Computed values

Compound & Symmetry & Functional & Remark & Heat of formation [eV atom⁻¹] \\
\hline
AuAgF6 & P312 & DFT-PBEsol & - & -1.05 \\
hexagonal Zn$_6$AgPd$_2$ & P-62m, #189 & r2SCAN+SOC & - & -0.23 \\
triclinic Ti$_3$Te$_4$S$_2$ & P1, #1 & r2SCAN+D3(BJ) & - & -0.95 \\
tetragonal Y$_2$Sb & P4/nmm, #129 & vdW-DF-cx & doubtful: it includes the strain energy of another functional's geometry & -0.90 \\
Cs2KRbCa4Sb4 & I4mm & PET-OMat-S (machine-learned potential) & - & -0.81 \\
tetragonal In$_7$As$_5$Sb$_2$ & I-4m2, #119 & DFT-PBEsol & - & -0.14 \\
orthorhombic AlPtRuMo$_5$ & Pmm2, #25 & DFT-HSE06 & - & -0.18 \\
Cd3AlB8 & P6/mmm & MS-B86bl & - & 0.33 \\
orthorhombic AlAgMg & Cmcm, #63 & PET-OMAD-S (machine-learned potential) & - & -0.13 \\
tetragonal ZnCdZrSc & P4mm, #99 & DFT-HSE06 & doubtful: it includes the strain energy of another functional's geometry & -0.28 \\
hexagonal SrSb & P6$_3$/mmc, #194 & DFT-r2SCAN & - & -1.13 \\
AgY2AsTe2 & I-4m2 & r2SCAN+SOC & - & -1.03 \\
LaTi2Al4 & I4/mmm & DFT-HSE06 & - & -0.41 \\
tetragonal Ta$_2$LaGe$_2$ & I4/mmm, #139 & DFT-PBEsol & - & -0.56 \\
tetragonal GaLaSi & I4$_1$md, #109 & PET-OMAD-S (machine-learned potential) & - & -0.67 \\
rhombohedral In$_2$TeSe & R3m, #160 & rev-vdW-DF2 & - & -0.38 \\